| compound | system | method | product C-C bond distance (shorter of the two bonds formed) [Å] | C–C interatomic distance in the product geometry, longer of the two new bonds [Å] |
|---|---|---|---|---|
| otherwise H-covered 4H-SiC(0001) with bilayer steps | reaction C2H4(g) → C2H4* (addition to dangling bonds; one C atom bonds to each site) at two neighbouring atoms of a step's edge (bare C and bare C), 2.62 nm² cell | r²SCAN+rVV10 | 1.58 | 1.58 |